{"compound": "Ga3AlP2Sb2", "space_group": "Cmm2", "method": "rVV10+SOC", "Debye temperature from elastic constants [K]": 311.4}
{"compound": "Ir2PdZn4", "space_group": "I4/mmm", "method": "HSE06", "volume per atom [Å³ per atom]": 15.2}
{"compound": "Fr2RbBiH2F4", "space_group": "I4/mmm", "method": "PBEsol", "remark": "without LO-TO splitting", "top zone-centre optical mode [1/cm]": 1240}
{"compound": "Ru10SiGe", "space_group": "C2/m", "method": "r2SCAN", "formation energy from the elements [eV/atom]": 0.05}
{"compound": "SrCaAuAs", "space_group": "F-43m", "method": "HSE06", "remark": "without LO-TO splitting", "top zone-centre optical mode [1/cm]": 158}
{"compound": "NbRhNi4", "space_group": "F-43m", "method": "LDA", "N(E) within ~0.4 eV of EF [states/eV per atom]": 1.144}
{"compound": "HfTiC2", "space_group": "Pmmn", "method": "PBEsol", "remark": "without LO-TO splitting", "top zone-centre optical mode [1/cm]": 682}
{"compound": "Sc3GaAl2N6", "space_group": "P3m1", "method": "r2SCAN", "CBM effective mass [m_0]": 1.14}
{"compound": "CaScCu2Sn2", "space_group": "P-3m1", "method": "r2SCAN", "N(E) within ~0.2 eV of EF [states/eV per atom]": 0.407}
{"compound": "Sr2MgAg", "space_group": "R3m", "method": "r2SCAN+SOC", "N(E) within ~0.2 eV of EF [states/eV per atom]": 0.750, "average Fermi velocity [10⁵ m/s]": 5.051}
{"compound": "Al3Co4Si4", "space_group": "I-43m", "system": "on the lattice of Mg3Co4Si4", "method": "MS2", "calculated band gap [eV]": 0.00}
{"compound": "Sc2S3 (discandium trisulfide)", "space_group": "Pnma", "method": "HSE06", "calculated smallest direct gap [eV]": 1.025, "measured": "Sc2S3 (Fddd): band gap = 2.8 eV"}
{"compound": "Cd4SSeTe2", "space_group": "P-42m", "system": "+6.75% shear strain between [001] and [100]", "method": "LDA", "remark": "doubtful: the gap is so narrow that the bands may be crossed or inverted", "calculated smallest direct gap [eV]": 0.120}
{"compound": "SrGeSe2", "space_group": "Cm", "method": "PBEsol", "harmonic average of the effective mass of holes over crystal directions [m_0]": 0.271}
{"compound": "BeMg3SeTe3", "space_group": "P3m1", "method": "DSH", "calculated smallest direct gap [eV]": 3.267}
{"compound": "Al5Bi2AsSe3", "space_group": "Pmm2", "method": "MS1", "volume per atom [Å³ per atom]": 28.6}